DFT results

Formula, Symmetry, measured, Functional, Remark, Result
MgSb4Se7, P-3m1, -, r2SCAN+rVV10, -, average Bader charge of Mg 1.67 e; average Bader charge of Sb 1.00 e; average Bader charge of Se -0.81 e
Au8Ga2Si, C2/m, -, r2SCAN meta-GGA, -, nearest-neighbour Au–Si distance 2.50 Å; nearest-neighbour Au–Ga distance 2.57 Å; shortest Au–Au distance 2.78 Å
Ca2Ge3La3, P6_3/mcm, -, r2SCAN meta-GGA, "metallic, and in good metals electrons carry most of the heat", B/G ratio 1.57; longitudinal acoustic velocity 4.31 km/s; transverse sound velocity 2.53 km/s; average speed of sound 2.81 km/s; Debye characteristic temperature 271 K; minimum lattice thermal conductivity κ_min 0.55 W m-1 K-1
Cl6LiTl2Y, P2_1/c, "Cl6LiTl2Y (phase not stated): density 4.58 g/cm³ (single crystal, 1% Ce-doped)", r2SCAN+rVV10, -, energy above the convex hull 15 meV atom⁻¹; atomization energy per atom 3.87 eV/atom; density ρ 4.56 g/cc; DFT+SOC formation energy -1.982 eV/atom
Ca3ZnGa3, C2/m, -, r2SCAN meta-GGA, -, number of 3d electrons per zinc atom in filled states 10; occupied Zn 3d band center relative to the Fermi level -7.28 eV; number of 4s electrons per gallium atom in filled states 1.4; occupied Ga 4s band center relative to the Fermi level -6.02 eV; number of 4p electrons per gallium atom in filled states 3.1; occupied Ga 4p band center relative to the Fermi level -1.72 eV
HfNiRhGa, F-43m, -, r2SCAN meta-GGA, -, reflection dip wavelength λ_dip 540 nm; reflectivity at the bottom of the spectral dip 38 %
V2NiPt3, Cmmm, -, r2SCAN meta-GGA, -, average Bader charge of V 1.24 e; average Bader charge of Ni 0.13 e; average Bader charge of Pt -0.87 e
BrH2I3U2, P3m1, -, r2SCAN+rVV10, -, volume 27 Å³ per atom
LiMoRuGa, F-43m, -, HSE06 hybrid DFT, -, theoretical bandgap energy 0.0 eV
GaGe4S40V20, I-4, -, r2SCAN meta-GGA, -, μ0M 0.050 T
AlBr4Rb, Pnma, -, r2SCAN + SOC, -, SOC-induced valence-band spin splitting 0.00 meV; valence-band spin-splitting constant 0.00 eV Å; energy separation of the spin-split conduction bands 0.00 meV; spin-splitting parameter α of the conduction band 0.00 eV Å
C10H8CdCl2N2, Pban, -, r2SCAN + SOC, -, SOC-induced valence-band spin splitting 0.00 meV; valence-band spin-splitting constant 0.00 eV Å; energy separation of the spin-split conduction bands 0.00 meV; spin-splitting parameter α of the conduction band 0.00 eV Å
Ca2GaZn3, Fmmm, -, r2SCAN meta-GGA, -, spectral extent of optical hyperbolicity 0.00 eV; mean interband ε″ (800–2500 nm) 32
K3LiO8Se2, P-3m1, -, r2SCAN meta-GGA, -, energy separation ΔE to the next valence band 0.00 eV
TbB12, Fm-3m, -, r2SCAN meta-GGA, -, volume-normalized absorption cross section of a small nanosphere in water (400–700 nm) 11 μm²/μm³; volume-normalized absorption cross section of a small nanosphere in water (700–1350 nm) 17 μm²/μm³
Mg2Pd3Sr, P6/mmm, -, r2SCAN meta-GGA, -, mean Sr Bader volume 20.2 Å^3; mean Mg Bader volume 6.5 Å^3; mean Pd Bader volume 28.8 Å^3